First-principles data

Task: estimate the r²SCAN result for a neutral Rb vacancy in ferroelectric RbH2PO4 (Fdd2) (32-atom cell).
Answer: average outward displacement of the defect's nearest neighbors -0.015 angstrom and largest atomic shift in the host crystal 0.491 angstrom

Task: estimate the HSE12s result for UNiGa5 (P4/mmm) (remark: not the ground state).
Answer: D(E) averaged from about 0.4 eV below to about 0.4 eV above EF 0.304 states/eV per atom, degree of spin polarisation around EF -11.63 % and maximum site-projected spin moment 1.915 Bohr magnetons

Q: What does PET-MAD-S 1.6 (machine-learned potential) give for neutral Sr_i in Sr3Ga3Al2 (P2_1/m) (supercell size: 32 atoms, reference: pure elements)?
A: The formation energy is 2.35 eV.

Task: estimate the GGA-PBEsol result for neutral V_Pt in LaRhPtAl2 (P4/nmm) (supercell size: 30 atoms, reference: pure elements).
Answer: formation energy 3.26 eV